{"formula": "solid Bi(iPr)3", "case": "molecular crystal, space group Pc, 2 formula units per primitive cell", "xc": "r2SCAN-D4//rev-vdW-DF2", "remark": "the same calculation in rev-vdW-DF2 missed its lab check on differences between like compounds", "magnitude of the static lattice energy (vibrations neglected) [kJ/mol]": 75.5, "approximate solid-to-gas enthalpy change at 298 K (static energy change − 2RT) [kJ/mol]": 70.5, "D4 London dispersion contribution to the sublimation energy (no vibrations) [kJ/mol]": 51.7}
{"formula": "solid Hf(C13H21)(C7H7) (C13H21 has SMILES CC(C)(C)c1cc[c-](C(C)(C)C)c1, C7H7 has SMILES C1=CC=C[CH-]C=C1)", "case": "molecular crystal, SG P21/c, 4 f.u./primitive cell, hypothetical packing modeled on the Zr analog", "xc": "r2SCAN+rVV10//rev-vdW-DF2", "remark": "the same calculation in rev-vdW-DF2 missed its lab check on differences between like compounds", "magnitude of the static lattice energy (vibrations neglected) [kJ/mol]": 129.6, "approximate solid-to-gas enthalpy change at 298 K (static energy change − 2RT) [kJ/mol]": 124.7}
{"formula": "solid CH3GeNO (SMILES O=C=[N][GeH3])", "case": "Pnma molecular crystal, 4 f.u. per primitive cell", "xc": "r2SCAN-D4//rev-vdW-DF2", "remark": "the same calculation in rev-vdW-DF2 missed its lab check on differences between like compounds", "magnitude of the static lattice energy (vibrations neglected) [kJ/mol]": 54.7, "heat of sublimation at 298 K [kJ/mol]": 48.4, "D4 London dispersion contribution to the sublimation energy (no vibrations) [kJ/mol]": 21.2}
{"formula": "solid Cu(C10H11O2)2 (C10H11O2 has SMILES CC(C)c1cccc([O-])c(=O)c1)", "case": "molecular solid crystallizing in P21/c, primitive cell containing 2 formula units", "xc": "r2SCAN-D4//rev-vdW-DF2", "remark": "the same calculation in rev-vdW-DF2 missed its lab check on differences between like compounds", "magnitude of the static lattice energy (vibrations neglected) [kJ/mol]": 169.8, "approximate solid-to-gas enthalpy change at 298 K (static energy change − 2RT) [kJ/mol]": 164.8, "D4 London dispersion contribution to the sublimation energy (no vibrations) [kJ/mol]": 103.8}
{"formula": "solid Hf(C14H18Si2)(NEt2)2 (C14H18Si2 has SMILES C[Si]1(C)c2ccc[c-]2[Si](C)(C)c2ccc[c-]21)", "case": "molecular crystal, SG P21/c, 4 f.u./primitive cell, hypothetical packing modeled on the Zr analog", "xc": "rev-vdW-DF2", "remark": "this method missed its lab check on differences between like compounds; this functional's sublimation energies depend on the pseudopotentials", "magnitude of the static lattice energy (vibrations neglected) [kJ/mol]": 147.6, "approximate solid-to-gas enthalpy change at 298 K (static energy change − 2RT) [kJ/mol]": 142.6, "negative of the intermolecular lattice energy [kJ/mol]": 155.3, "energy change on relaxing an isolated molecule from its crystal geometry [kJ/mol]": -7.7}
{"formula": "solid Al(C13H35N3Si3)Cl (C13H35N3Si3 has SMILES C[Si](C)(C)[N-]CCN(CC[N-][Si](C)(C)C)[Si](C)(C)C)", "case": "molecular crystal, space group P21/c, 4 formula units per primitive cell", "xc": "r2SCAN-D4//rev-vdW-DF2", "remark": "the same calculation in rev-vdW-DF2 missed its lab check on differences between like compounds", "magnitude of the static lattice energy (vibrations neglected) [kJ/mol]": 119.6, "approximate solid-to-gas enthalpy change at 298 K (static energy change − 2RT) [kJ/mol]": 114.6, "D4 London dispersion contribution to the sublimation energy (no vibrations) [kJ/mol]": 80.9}
{"formula": "solid Ti(C5Me5)2(OtBu)", "case": "molecular solid crystallizing in P21/c, primitive cell containing 4 formula units", "xc": "PBE0-D4//rev-vdW-DF2", "remark": "the same calculation in rev-vdW-DF2 missed its lab check on differences between like compounds", "magnitude of the static lattice energy (vibrations neglected) [kJ/mol]": 102.9, "approximate solid-to-gas enthalpy change at 298 K (static energy change − 2RT) [kJ/mol]": 98.0, "D4 London dispersion contribution to the sublimation energy (no vibrations) [kJ/mol]": 123.6}
{"formula": "solid Ni(C7H14NS2)2 (C7H14NS2 has SMILES CCCN(CCC)C(=S)[S-])", "case": "type: molecular crystal, space group: P-1, Z (primitive): 2, model: ordered (actual crystal disordered)", "xc": "r2SCAN+rVV10//rev-vdW-DF2", "remark": "the same calculation in rev-vdW-DF2 missed its lab check on differences between like compounds", "magnitude of the static lattice energy (vibrations neglected) [kJ/mol]": 186.8, "heat of sublimation at 298 K [kJ/mol]": 183.6}
{"formula": "solid Rh(C5H6ClO2)3 (C5H6ClO2 has SMILES CC(=O)C(Cl)=C(C)[O-])", "case": "molecular crystal, SG C2/c, 2 f.u./primitive cell, hypothetical packing modeled on the Fe analog", "xc": "r2SCAN+rVV10//rev-vdW-DF2", "remark": "the same calculation in rev-vdW-DF2 missed its lab check on differences between like compounds", "magnitude of the static lattice energy (vibrations neglected) [kJ/mol]": 153.5, "approximate solid-to-gas enthalpy change at 298 K (static energy change − 2RT) [kJ/mol]": 148.5}
{"formula": "solid Ti(C5H4Me)2Cl2", "case": "molecular crystal, space group Pnma, 4 formula units per primitive cell, hypothetical packing copied from the Hf analogue", "xc": "r2SCAN-D4//rev-vdW-DF2", "remark": "the same calculation in rev-vdW-DF2 missed its lab check on differences between like compounds", "magnitude of the static lattice energy (vibrations neglected) [kJ/mol]": 111.8, "approximate solid-to-gas enthalpy change at 298 K (static energy change − 2RT) [kJ/mol]": 106.8, "D4 London dispersion contribution to the sublimation energy (no vibrations) [kJ/mol]": 59.2}
{"formula": "sublimation 2 In(C4H7)3(s) → In2C24H42(g) (C4H7 has SMILES C=C([CH2-])C)", "case": "chain-like P21/c structure with a 4-formula-unit primitive cell", "xc": "rev-vdW-DF2", "remark": "this method missed its lab check on differences between like compounds; this functional's sublimation energies depend on the pseudopotentials", "magnitude of the static lattice energy (vibrations neglected) [kJ/mol]": 202.0, "approximate solid-to-gas enthalpy change at 298 K (static energy change − 2RT) [kJ/mol]": 197.0}
{"formula": "formation of AlBr3(g) from 1/2 Al2Br6(s)", "case": "molecular solid crystallizing in P21/c, primitive cell containing 2 formula units", "xc": "PBE0-D4//rev-vdW-DF2", "remark": "the same calculation in rev-vdW-DF2 missed its lab check on differences between like compounds", "magnitude of the static lattice energy (vibrations neglected) [kJ/mol]": 115.7, "heat of sublimation at 298 K [kJ/mol]": 110.9}
{"formula": "solid In(iPr-guan)(NMe2)2", "case": "molecular crystal, SG P21/c, 4 f.u./primitive cell, hypothetical packing modeled on the Ga analog", "xc": "PBE0-D4//rev-vdW-DF2", "remark": "the same calculation in rev-vdW-DF2 missed its lab check on differences between like compounds; the real compound may be bridged, and far less volatile", "magnitude of the static lattice energy (vibrations neglected) [kJ/mol]": 98.9, "approximate solid-to-gas enthalpy change at 298 K (static energy change − 2RT) [kJ/mol]": 93.9, "D4 London dispersion contribution to the sublimation energy (no vibrations) [kJ/mol]": 109.4}
{"formula": "solid Mo(C5H12N2S)2(CO)4 (C5H12N2S has SMILES CN(C)C(=S)N(C)C)", "case": "molecular crystal, space group P-1, 2 formula units per primitive cell", "xc": "r2SCAN-D4//rev-vdW-DF2", "remark": "the same calculation in rev-vdW-DF2 missed its lab check on differences between like compounds", "magnitude of the static lattice energy (vibrations neglected) [kJ/mol]": 164.5, "approximate solid-to-gas enthalpy change at 298 K (static energy change − 2RT) [kJ/mol]": 159.5, "D4 London dispersion contribution to the sublimation energy (no vibrations) [kJ/mol]": 83.7}
{"formula": "Sn(NO3)4 in the solid state", "case": "molecular solid crystallizing in P21/c, primitive cell containing 4 formula units", "xc": "r2SCAN+rVV10//rev-vdW-DF2", "remark": "the same calculation in rev-vdW-DF2 missed its lab check on differences between like compounds", "magnitude of the static lattice energy (vibrations neglected) [kJ/mol]": 100.1, "heat of sublimation at 298 K [kJ/mol]": 94.8}
{"formula": "sublimation 2 Cu(O2CtBu)(s) → Cu2C10H18O4(g)", "case": "chain-like P-1 structure with a 10-formula-unit primitive cell", "xc": "r2SCAN-D4//rev-vdW-DF2", "remark": "the same calculation in rev-vdW-DF2 missed its lab check on differences between like compounds", "magnitude of the static lattice energy (vibrations neglected) [kJ/mol]": 161.5, "approximate solid-to-gas enthalpy change at 298 K (static energy change − 2RT) [kJ/mol]": 156.5}
{"formula": "solid Zr(C5H4SiMe3)(C7H7) (C5H4SiMe3 has SMILES C[Si](C)(C)c1cc[cH-]c1, C7H7 has SMILES C1=CC=C[CH-]C=C1)", "case": "molecular crystal, space group P21/c, 4 formula units per primitive cell", "xc": "PBE0-D4//rev-vdW-DF2", "remark": "the same calculation in rev-vdW-DF2 missed its lab check on differences between like compounds", "magnitude of the static lattice energy (vibrations neglected) [kJ/mol]": 101.8, "heat of sublimation at 298 K [kJ/mol]": 96.2, "D4 London dispersion contribution to the sublimation energy (no vibrations) [kJ/mol]": 110.1}
{"formula": "sublimation Zn4(C5H9O)4(Et)4(s) → Zn4(C5H9O)4(Et)4(g) (C5H9O has SMILES [O-]C1CCCC1)", "case": "molecules packed in space group P21, Z(primitive) = 2", "xc": "r2SCAN+rVV10//rev-vdW-DF2", "remark": "the same calculation in rev-vdW-DF2 missed its lab check on differences between like compounds", "magnitude of the static lattice energy (vibrations neglected) [kJ/mol]": 191.4, "approximate solid-to-gas enthalpy change at 298 K (static energy change − 2RT) [kJ/mol]": 186.4}
{"formula": "the sublimation Al2(NiPr2)2H4(s) → Al2(NiPr2)2H4(g)", "case": "molecular crystal, space group C2/c, 2 formula units per primitive cell", "xc": "r2SCAN+rVV10//rev-vdW-DF2", "remark": "the same calculation in rev-vdW-DF2 missed its lab check on differences between like compounds", "magnitude of the static lattice energy (vibrations neglected) [kJ/mol]": 122.3, "heat of sublimation at 298 K [kJ/mol]": 119.1}
{"formula": "solid C5H10Ge (SMILES C#[C][Ge]([CH3])([CH3])[CH3])", "case": "molecular crystal, space group P21, 6 formula units per primitive cell, hypothetical packing copied from the Si analogue", "xc": "r2SCAN-D4//rev-vdW-DF2", "remark": "the same calculation in rev-vdW-DF2 missed its lab check on differences between like compounds", "magnitude of the static lattice energy (vibrations neglected) [kJ/mol]": 50.9, "approximate solid-to-gas enthalpy change at 298 K (static energy change − 2RT) [kJ/mol]": 46.0, "D4 London dispersion contribution to the sublimation energy (no vibrations) [kJ/mol]": 30.5}
{"formula": "the sublimation In2(dmae)2(Me)4(s) → In2(dmae)2(Me)4(g)", "case": "molecular crystal, space group Pccn, 4 formula units per primitive cell", "xc": "rev-vdW-DF2", "remark": "this method missed its lab check on differences between like compounds; this functional's sublimation energies depend on the pseudopotentials", "magnitude of the static lattice energy (vibrations neglected) [kJ/mol]": 120.1, "approximate solid-to-gas enthalpy change at 298 K (static energy change − 2RT) [kJ/mol]": 115.1, "negative of the intermolecular lattice energy [kJ/mol]": 125.5, "energy change on relaxing an isolated molecule from its crystal geometry [kJ/mol]": -5.4}
{"formula": "solid Zn(C10H23B2N2)2 (C10H23B2N2 has SMILES CB1[C-](C)B(C)N(C(C)C)N1C(C)C)", "case": "type: molecular crystal, space group: P-1, Z (primitive): 3, model: ordered (actual crystal disordered)", "xc": "PBE0-D4//rev-vdW-DF2", "remark": "the same calculation in rev-vdW-DF2 missed its lab check on differences between like compounds", "magnitude of the static lattice energy (vibrations neglected) [kJ/mol]": 116.2, "approximate solid-to-gas enthalpy change at 298 K (static energy change − 2RT) [kJ/mol]": 111.2, "D4 London dispersion contribution to the sublimation energy (no vibrations) [kJ/mol]": 140.7}
{"formula": "solid Al(thf)Cl3", "case": "molecular crystal, space group P21, hypothetical packing copied from the Ga analogue", "xc": "PBE0-D4//rev-vdW-DF2", "remark": "the same calculation in rev-vdW-DF2 missed its lab check on differences between like compounds", "magnitude of the static lattice energy (vibrations neglected) [kJ/mol]": 99.1, "heat of sublimation at 298 K [kJ/mol]": 94.5, "D4 London dispersion contribution to the sublimation energy (no vibrations) [kJ/mol]": 74.6}
{"formula": "solid Al(C5H6ClO2)3 (C5H6ClO2 has SMILES CC(=O)C(Cl)=C(C)[O-])", "case": "molecular solid crystallizing in C2/c, primitive cell containing 2 formula units", "xc": "PBE0-D4//rev-vdW-DF2", "remark": "the same calculation in rev-vdW-DF2 missed its lab check on differences between like compounds", "magnitude of the static lattice energy (vibrations neglected) [kJ/mol]": 131.5, "approximate solid-to-gas enthalpy change at 298 K (static energy change − 2RT) [kJ/mol]": 126.5, "D4 London dispersion contribution to the sublimation energy (no vibrations) [kJ/mol]": 154.7}